Simulation summary

Formula  Symmetry  Functional  Remark  Alloy formation enthalpy from the Amm2 parent compounds La2GaAl5 and La2GaSi5 [meV/atom]
La2GaAl2Si3  Pm  optB88-vdW  doubtful: it includes the strain energy of another functional's geometry  -25.24